| formula | case | method | remark | result |
|---|---|---|---|---|
| α-cristobalite SiO2(101) slab with 4.9 single Si–OH groups per square nanometer of surface | reaction O-SiH(NMe2)(OH)* + H2O → O-SiH(OH)2* + HNMe2 (co-reactant's ligand exchange; following O-H* + SiH(NMe2)3 → O-SiH(NMe2)2* + HNMe2 and then O-SiH(NMe2)2* + H2O → O-SiH(NMe2)(OH)* + HNMe2; the grafted Si is bonded to one O of the surface), lateral cell size 1.63 nm² | HSE06-D3(BJ)//r²SCAN+rVV10 with a CCSD(T) cluster correction | not checked against measurements | ΔE_ads of the pre-reaction complex (negative when bound) -0.84 eV; energy of the separated products relative to the separated reactants 0.02 eV |
| the reaction 1/2 [CoCl2]2(g) + 2/3 SiH3CH3(g) → Co(s) + 2/3 SiCl3CH3(g) + H2(g) | - | RPBE//rev-vdW-DF2 | this method missed its lab check, putting depositions too far uphill | ΔE_rxn (electronic) -1.93 eV; reaction Gibbs energy at 200 °C with all gaseous species at partial pressures of 1 bar -1.98 eV; reaction Gibbs energy at 300 °C with all gaseous species at partial pressures of 1 bar -1.98 eV; reaction Gibbs energy at 400 °C with all gaseous species at partial pressures of 1 bar -1.99 eV |
| an isolated pair of neutral Os and Tl atoms | lowest electronic state found, relative to the separate atoms | scalar-relativistic ωB97M-V | not checked against measurements | interatomic potential at 1 Å 352.0 eV; interatomic potential at 1.1 Å 224.6 eV |
| ferroelectric Pca2_1 Hf0.5Zr0.5O2(001) film sandwiched between Ti-terminated TiN(111) electrodes under short-circuit conditions | 8 cation planes thick, ordered alloy, rock-salt TiN strained to fit the film, single domain, polarization counted from cubic fluorite, with Ge in place of all the outermost cations at its top interface, at the bottom electrode | r²SCAN+rVV10 | this method missed its lab check; an interface reacted; includes any change in the interface's bonding | change in electron barrier height on polarisation reversal (pointing away from the electrode minus towards it) 0.55 eV; eff. screening length 0.054 angstrom |